rhombohedral Ag$_3$AsO$_3$ (R3c, No. 161) (+1.5% biaxial strain in the (0001) plane, other dimensions held) was studied in LDA, where its electron band mass equals 1.18 mₑ. triclinic C$_9$H$_8$BrNO$_2$ (P$\bar{1}$, No. 2) (at 8 GPa) was studied in r²SCAN+D3(BJ) (remark: doubtful), where its electron band mass equals 2.89 mₑ. 1T-PtS2 (P-3m1) was studied in GLLB-SC, where its electron band mass equals 0.32 mₑ. triclinic C$_2$H$_7$N$_3$O$_2$ (P$\bar{1}$, No. 2) (+2.4% biaxial strain in the (010) plane) was studied in r2SCAN, where its electron band mass equals 3.43 mₑ. Within SOGGA, C4H8N10O8 (P-1) (at 1 GPa) (remark: doubtful) is found to have an electron band mass of 4.39 mₑ. triclinic C$_6$H$_6$N$_4$O$_2$ (P$\bar{1}$, No. 2) (+3% biaxial strain in the (001) plane, other dimensions held) was studied in rVV10 (remark: doubtful), where its electron band mass equals 2.93 mₑ. triclinic AlPO$_2$Se$_2$ (P1, No. 1) was studied in HSE06, where its electron band mass equals 0.80 mₑ. triclinic C$_{10}$F$_{22}$ (P$\bar{1}$, No. 2) was studied in LDA, where its electron band mass equals 2.66 mₑ. Within PBEsol, C-type Lu$_2$Si$_2$O$_7$ (+3.38% shear strain between [001] and [010]) is found to have an electron band mass of 0.46 mₑ. Within TASK, C7H6N4Te (P-1) (remark: doubtful) is found to have an electron band mass of 3.87 mₑ. An isolated sheet of MgCl$_2$ (-0.5% biaxial strain in its plane) was studied in r2SCAN, where its electron band mass equals 0.41 mₑ. triclinic CuAg$_3$Hg$_2$Si$_2$S$_8$ (P1, No. 1) (at 1 GPa) was studied in BEEF-vdW, where its electron band mass equals 0.18 mₑ. Within PBEsol, inverse spinel Mg$_2$TiO$_4$ (Imma, No. 74) (+1.5% biaxial strain in the (001) plane) is found to have an electron band mass of 1.53 mₑ. Within r²SCAN+D3(BJ), trigonal Sn$_2$Zr$_2$S$_7$Se (P3m1, No. 156) is found to have an electron band mass of 0.68 mₑ. triclinic Mg$_3$HgZn$_2$S$_6$ (P1, No. 1) (P1 order with 50% unlike pairs) was studied in PBEsol, where its electron band mass equals 0.21 mₑ. Within LDA, rhombohedral ZnHfO$_3$ (R$\bar{3}$, No. 148) is found to have an electron band mass of 0.41 mₑ.